Compound; Space group; System; Functional; Inserted Cu per f.u.
Ba₃Mo₂O₉; R-3c, rhombohedral; element: Cu; the filling of voids (r2SCAN); 2